| crystal | space group | case | method | remark | highest-frequency Γ mode without LO–TO splitting [1/cm] |
|---|---|---|---|---|---|
| Fe3PtB2 | Fmm2, orthorhombic | on the lattice of Fe3NiB2 | r2SCAN meta-GGA | without LO-TO splitting | 618 |
| Cd2Zn3S2Te3 | R3m, rhombohedral | +0.8% biaxial strain in the (0001) plane | HSE06 hybrid DFT | without LO-TO splitting | 311 |
| TaAuAl | P63/mmc | - | DFT (PBEsol) | without LO-TO splitting | 332 |
| ZrTe2 | P21/m | - | DFT (PBEsol) | without LO-TO splitting | 202 |